We ran AM05 on ScInZnSe3 [Cmcm] and found that its formation energy is -0.96 eV per atom.
We ran r²SCAN on tetragonal Ag$_{2}$HfZn$_{3}$ [P4/mmm, #123] and found that its formation energy is -0.10 eV per atom.
When Ni5Sn [Cmmm] is calculated with PBEsol, the formation energy is -0.11 eV per atom.
When monoclinic ordered Na$_{0.5}$Li$_{0.5}$KS [C2, #5] is calculated with r²SCAN, the formation energy is -1.17 eV per atom.
We ran RPA@r²SCAN on tetragonal MgHfN$_{2}$ [I4$_{1}$/amd, #141] and found that its formation energy is -1.60 eV per atom.
We ran r²SCAN on tetragonal ordered Na$_{0.5}$Li$_{1.5}$Se [P$\bar{4}$m2, #115] and found that its formation energy is -1.37 eV per atom.
When YSc2In3Te6 [C2/m] is calculated with r²SCAN, the formation energy is -1.06 eV per atom.
We ran r²SCAN on orthorhombic WMoN [Imma, #74] and found that its formation energy is -0.24 eV per atom.
We ran HSE06 on tetragonal ordered In$_{0.2}$Al$_{0.8}$P$_{0.2}$Sb$_{0.8}$ [I$\bar{4}$, #82] and found that its formation energy is -0.33 eV per atom.
When MoRh6Si [P4/mmm] is calculated with r²SCAN+SOC, the formation energy is -0.33 eV per atom.
We ran r²SCAN+SOC on CaScCu2Pb2 [P-3m1] and found that its formation energy is -0.40 eV per atom.
We ran HSE06 on tetragonal BaAuZn$_{3}$ [I4mm, #107] (remark: doubtful: it relaxed to a cell whose proportions differ from the given one's by over 8%) and found that its formation energy is -0.33 eV per atom.
We ran PBEsol on monoclinic ordered Rb$_{0.5}$K$_{0.5}$TlBr$_{2}$ [P2/m, #10] and found that its formation energy is -1.37 eV per atom.
When Sr2RuGaN [P4/mmm] is calculated with r²SCAN, the formation energy is -0.44 eV per atom.
We ran LDA on HfZrTiSe6 [P312] and found that its formation energy is -1.26 eV per atom.
We ran LDA on monoclinic Ti$_{2}$TaGe$_{3}$ [P2/m, #10] (remark: doubtful: it includes the strain energy of another functional's geometry) and found that its formation energy is -0.34 eV per atom.
When ScAgSe2 [P2/m] is calculated with r²SCAN, the formation energy is -1.27 eV per atom.
When tetragonal ordered BaSr$_{0.5}$Ca$_{3.5}$Mg [I4mm, #107] is calculated with PET-OMat-S (machine-learned potential), the formation energy is 0.00 eV per atom.
We ran WC on monoclinic ordered Sr$_{2}$OI$_{0.5}$Br$_{1.5}$ [Cm, #8] and found that its formation energy is -2.65 eV per atom.
We ran HSE06 on rhombohedral ScTiN$_{2}$ [R$\bar{3}$m, #166] and found that its formation energy is -1.97 eV per atom.
We ran PBEsol on SrPdO3 [P63mc] and found that its formation energy is -1.51 eV per atom.
When hexagonal LiLuZn [P$\bar{6}$2m, #189] is calculated with SevenNet-l3i5 (machine-learned potential), the formation energy is -0.21 eV per atom.
We ran HSE06 on cubic BaSrZnSeO$_{6}$ [F$\bar{4}$3m, #216] and found that its formation energy is -1.79 eV per atom.
We ran rSCAN on cubic Rh$_{3}$Sn [Pm$\bar{3}$m, #221] and found that its formation energy is -0.26 eV per atom.